Simulation summary

monoclinic YS₂(010) slab [No. 12], 6.4 Å thick film; DFT (r2SCAN); CBM depth below vacuum: 2.93 eV
Na4H8InBO8Cl2 [P-4m2]; DFT (r2SCAN); V/N: 11.5 Å^3/atom